{"formula": "ordered Cu2ZnSnSe0.5S3.5", "sg": "Pm", "xc": "r2SCAN meta-GGA", "V/N [Å³/atom]": 20.2}